Crystal	Space group	System	Functional	Remark	Result
Co2NiSi6	Immm	at 8 GPa	PBEsol	-	lattice constant a 3.726 Å; lattice constant b 5.272 Å; lattice constant c 11.17 Å; density 5.223 g/cm³; mean distance to the nearest neighbour 2.274 Å; shortest distance from Si to its first shell of neighbours 2.268 Å
CsAuF2	R-3m	on the lattice of CsAgF2	PBE+D3(BJ)	doubtful	hole mass (harmonic mean over directions) 2.273 m_e